Simulation summary

Within r²SCAN ΔSCF, a Ta atom (bonded to 1 C at 1.82 Å and 5 N at 2.14 to 2.67 Å; bonded to the added C; 0.3 Å outside the electrode's outer plane) at C on O's site (2.1 Å into the amorphous Al2O3 from the electrode's outer plane) in a stack of amorphous Al2O3 sandwiched between TaN(001) electrodes with 4.8 additional O atoms/nm² (remark: atoms' shifts narrowly missed their lab check; one small model of the interface; the stack has a lower, rebuilt form) is found to have an EB^F(Ta 4f, solid) − EB^V(Ta 4f, TaF5 gas) of -12.48 eV and an EB(Ta 4f) − mean EB(Ta 4f, defect-free electrode interior) of -0.74 eV.